Compound, Space group, Case, Method, Remark, Result
Cr2 Ga1 K1 O8, No. 12, "neutral native potassium interstitial, 36-atom host supercell, chemical potentials taken from the elemental phases", r2SCAN+rVV10, doubtful: it includes the strain energy of another functional's geometry, defect formation enthalpy ΔHf -2.33 eV
InGaAl2N4, I-42m, "neutral In-on-Al antisite, 40-atom cell, from the pure elements", LDA, doubtful: it includes the strain energy of another functional's geometry, defect formation enthalpy ΔHf 3.13 eV
Au7 In6 Sb2(0001) surface, No. 164, thickness t = 18.7 Å, HISS, doubtful: it includes the strain energy of another functional's geometry, surface formation energy 0.35 J/m^2
lacunar spinel Ti4GaS8(0 0 1) surface, -, thickness t = 14.8 Å, r²SCAN, -, mean nearest-neighbour (NN) spacing 2.333 Å; film thickness t from the outermost nuclear positions 12.85 Å; shortest interatomic distance 2.271 Å